Simulation summary

| formula | symmetry | theory | result |
|---|---|---|---|
| I4/mmm Th2N2Te(103) on C2 BaTi2O5(10-1) | - | r2SCAN+rVV10 | work of separation 1.74 J/m²; shortest distance across 1.90 Å; interface dipole 0.104 eV |
| Dy3Pd2Hg3 | No. 189 | r2SCAN | density 12.03 g/cm³; energy above competing phases -17 meV/atom; states at Fermi level 0.49 per eV per atom |
| InP(110) covered by GdAlO3(100) | - | r2SCAN+rVV10 | work of separation 0.637 J/m²; shortest distance across 2.21 Å; interface dipole -0.674 eV |
| Zr-terminated CaZrO3(010) (orthorhombic perovskite structure)–TiN(001) interface | - | r2SCAN+rVV10 with HSE06 band edges | electron barrier 1.40 eV |
| P63/m Si3N4(11-20) on I-42d AgInS2(101) | - | r2SCAN+rVV10 with HSE06 band edges | valence offset (film less substrate) -1.59 eV; conduction offset (film less substrate) 2.75 eV |
| As2Te3(001)/LuNbO4(110) heterointerface | - | r2SCAN+rVV10 with HSE06 band edges | valence offset (film less substrate) 2.61 eV; conduction offset (film less substrate) -1.93 eV |
| Bi2O2Se(101) covered by NaLuS2(10-11), coincidence cell 2 | - | r2SCAN+rVV10 | work of separation 0.559 J/m²; shortest distance across 2.26 Å; interface dipole -0.00789 eV |
| PbO(100)/AgCoO2(0001) heterointerface | - | r2SCAN+rVV10 with HSE06 band edges | valence offset (film less substrate) -1.42 eV; conduction offset (film less substrate) -1.32 eV |